Computed values

Within DFT (PBE), NiCuAl2 (Cm) is found to have a unit-cell edge length a of 8.910 Å, a b lattice parameter of 2.917 Å, a c of 4.178 Å and a conventional unit-cell parameter β of 108.7 °.